* hydroxylated α-Al₂O₃(0001) (15.3 bridging OH/nm²), ordered monolayer of the aminosilane C15H35NOSi (O-H* + R-SiMe2(NMe2) → O-SiMe2R* + HNMe2, R = 11-hydroxyundecyl), 2.56 molecules per nm², 2 per cell: rev-vdW-DF2 number of gauche bonds in the tails 1 per cell, mean number of bonds to the surface 1 per molecule, mean bond length from the molecule's Si to the surface's O 1.67 Å
* bare Ni(111), ordered monolayer of the sulfonic acid C12H26O3S (R-SO3H → RSO3* + ½ H2, R = dodecyl), 3.21 molecules per nm², 1 per cell: rev-vdW-DF2 number of gauche bonds in the tails 0 per cell, mean number of bonds to the surface 2 per molecule, mean bond length from the molecule's O to the surface's Ni 1.96 Å
* bare hexagonal La2O3(0001), ordered monolayer of the phosphonic acid C8H19O3P (R-PO(OH)2 → RPO3H* + H*, R = octyl, H* on a surface anion), 3.74 molecules per nm², 2 per cell: rev-vdW-DF2 (remark: protons moved, so the layer isn't quite the equation's product; includes a rearrangement of the surface) number of gauche bonds in the tails 0 per cell, mean number of bonds to the surface 7 per molecule, mean bond length from the molecule's O to the surface's La 2.73 Å
* (0001) face of bare rhenium, ordered monolayer of the thiol C18H38S (R-SH → RS* + ½ H2, R = octadecyl), 5.08 molecules per nm², 1 per cell: rev-vdW-DF2 number of gauche bonds in the tails 0 per cell, mean number of bonds to the surface 3 per molecule, mean bond length from the molecule's S to the surface's Re 2.58 Å
* bare RuAl(110), ordered monolayer of the phosphonic acid C10H6F17O3P (R-PO(OH)2 → RPO3H* + ½ H2, R = 1H,1H,2H,2H-perfluorodecyl), 3.19 molecules per nm², 2 per cell: rev-vdW-DF2 (remark: r2SCAN+rVV10's magnetism here may be an artefact) number of gauche bonds in the tails 0 per cell, mean number of bonds to the surface 2 per molecule, mean bond length from the molecule's O to the surface's Al 1.91 Å, mean bond length from the molecule's O to the surface's Ru 2.29 Å
* bare Pt(111), ordered monolayer of the thiol C11H24OS (R-SH → RS* + ½ H2, R = 11-hydroxyundecyl), 4.28 molecules per nm², 2 per cell: rev-vdW-DF2 number of gauche bonds in the tails 0 per cell, mean number of bonds to the surface 2.5 per molecule, mean bond length from the molecule's S to the surface's Pt 2.43 Å
* bare GaN(10-10), ordered monolayer of the amine C18H39N (R-NH2 → RNH2*, R = octadecyl), 4.06 molecules per nm², 2 per cell: rev-vdW-DF2 (remark: protons moved, so the layer isn't quite the equation's product) number of gauche bonds in the tails 0 per cell, mean number of bonds to the surface 1 per molecule, mean bond length from the molecule's N to the surface's Ga 1.98 Å
* bare Mo(110), ordered monolayer of the carboxylic acid C7H5F9O2 (R-COOH → RCOO* + ½ H2, R = 1H,1H,2H,2H-perfluorohexyl), 3.58 molecules per nm², 1 per cell: rev-vdW-DF2 (remark: a carboxylate has bent over, and binds through its carbon too) number of gauche bonds in the tails 0 per cell, mean number of bonds to the surface 8 per molecule, mean bond length from the molecule's O to the surface's Mo 2.21 Å, mean bond length from the molecule's C to the surface's Mo 2.49 Å
* clean AlN(101̄0), ordered monolayer of the sulfonic acid C18H38O3S (R-SO3H → RSO3* + H*, R = octadecyl, H* on a surface anion), 4.32 molecules per nm², 2 per cell: rev-vdW-DF2 number of gauche bonds in the tails 0 per cell, mean number of bonds to the surface 1.5 per molecule, mean bond length from the molecule's O to the surface's Al 1.85 Å
* clean TiN(100), ordered monolayer of the sulfonic acid C18H38O3S (R-SO3H → RSO3* + ½ H2, R = octadecyl), 3.74 molecules per nm², 1 per cell: rev-vdW-DF2 number of gauche bonds in the tails 0 per cell, mean number of bonds to the surface 2 per molecule, mean bond length from the molecule's O to the surface's Ti 2.08 Å
* bare CoSi2(111), ending in a Si-Co-Si trilayer, ordered monolayer of the thiol C8H18S (R-SH → RS* + ½ H2, R = octyl), 5.47 molecules per nm², 2 per cell: rev-vdW-DF2 number of gauche bonds in the tails 0 per cell, mean number of bonds to the surface 2 per molecule, mean bond length from the molecule's S to the surface's Si 2.22 Å, mean bond length from the molecule's S to the surface's Co 2.30 Å
* bare Ag(111), ordered monolayer of the alkyne C20H38 (R-C≡CH → RCC* + ½ H2, R = octadecyl), 3.97 molecules per nm², 2 per cell: rev-vdW-DF2 number of gauche bonds in the tails 0 per cell, mean number of bonds to the surface 3 per molecule, mean bond length from the molecule's C to the surface's Ag 2.30 Å
* (0001) face of bare cobalt, ordered monolayer of the phosphonic acid C18H39O3P (R-PO(OH)2 → RPO3* + H2, R = octadecyl), 3.17 molecules per nm², 1 per cell: rev-vdW-DF2 number of gauche bonds in the tails 0 per cell, mean number of bonds to the surface 6 per molecule, mean bond length from the molecule's O to the surface's Co 2.15 Å
* (101̄0) face of bare ruthenium, ordered monolayer of the amine C12H27N (R-NH2 → RNH2*, R = dodecyl), 3.49 molecules per nm², 2 per cell: rev-vdW-DF2 number of gauche bonds in the tails 0 per cell, mean number of bonds to the surface 1 per molecule, mean bond length from the molecule's N to the surface's Ru 2.19 Å
* (111) face of bare aluminum, ordered monolayer of the carboxylic acid C11H5F17O2 (R-COOH → RCOO* + ½ H2, R = 1H,1H,2H,2H-perfluorodecyl), 3.63 molecules per nm², 1 per cell: rev-vdW-DF2 number of gauche bonds in the tails 0 per cell, mean number of bonds to the surface 2 per molecule, mean bond length from the molecule's O to the surface's Al 1.93 Å
* clean MgO(100), ordered monolayer of the phosphonic acid C12H27O3P (R-PO(OH)2 → RPO3H* + H*, R = dodecyl, H* on a surface anion), 3.25 molecules per nm², 2 per cell: rev-vdW-DF2 number of gauche bonds in the tails 0 per cell, mean number of bonds to the surface 2 per molecule, mean bond length from the molecule's O to the surface's Mg 2.04 Å
* (0001) face of bare titanium, ordered monolayer of the amine C12H27N (R-NH2 → RNH2*, R = dodecyl), 3.85 molecules per nm², 2 per cell: rev-vdW-DF2 (remark: r2SCAN+rVV10's magnetism here may be an artefact; without spin, though the layer may be magnetic) number of gauche bonds in the tails 0 per cell, mean number of bonds to the surface 1 per molecule, mean bond length from the molecule's N to the surface's Ti 2.23 Å
* (111) face of bare iridium, ordered monolayer of the phosphonic acid C11H25O3P (R-PO(OH)2 → RPO3H* + ½ H2, R = undecyl), 4.49 molecules per nm², 2 per cell: rev-vdW-DF2 number of gauche bonds in the tails 0 per cell, mean number of bonds to the surface 2 per molecule, mean bond length from the molecule's O to the surface's Ir 2.16 Å
* bare tetragonal SrTiO3(001), TiO2-ended, ordered monolayer of the amine C10H6F17N (R-NH2 → RNH2*, R = 1H,1H,2H,2H-perfluorodecyl), 1.65 molecules per nm², 1 per cell: rev-vdW-DF2 number of gauche bonds in the tails 1 per cell, mean number of bonds to the surface 1 per molecule, bond length from the molecule's N to the surface's Ti 2.24 Å
* (111) face of bare gold, ordered monolayer of the carboxylic acid C12H22O2 (R-COOH → RCOO* + ½ H2, R = undec-10-enyl), 3.92 molecules per nm², 2 per cell: rev-vdW-DF2 (remark: without the herringbone reconstruction) number of gauche bonds in the tails 0 per cell, mean number of bonds to the surface 2 per molecule, mean bond length from the molecule's O to the surface's Au 2.24 Å
* bare monoclinic ZrO2(001), ordered monolayer of the sulfonic acid C12H26O3S (R-SO3H → RSO3* + H*, R = dodecyl, H* on a surface anion), 3.73 molecules per nm², 1 per cell: rev-vdW-DF2 number of gauche bonds in the tails 0 per cell, mean number of bonds to the surface 3 per molecule, mean bond length from the molecule's O to the surface's Zr 2.39 Å
* bare rutile TiO2(110), ordered monolayer of the carboxylic acid C11H5F17O2 (R-COOH → RCOO* + H*, R = 1H,1H,2H,2H-perfluorodecyl, H* on a surface anion), 3.49 molecules per nm², 2 per cell: rev-vdW-DF2 (remark: sensitive to the slab's thickness; protons moved, so the layer isn't quite the equation's product) number of gauche bonds in the tails 1 per cell, mean number of bonds to the surface 1.5 per molecule, mean bond length from the molecule's O to the surface's Ti 2.12 Å
* (110) face of bare copper, ordered monolayer of the phosphonic acid C8H19O3P (R-PO(OH)2 → RPO3H* + ½ H2, R = octyl), 3.19 molecules per nm², 2 per cell: rev-vdW-DF2 number of gauche bonds in the tails 0 per cell, mean number of bonds to the surface 3 per molecule, mean bond length from the molecule's O to the surface's Cu 2.07 Å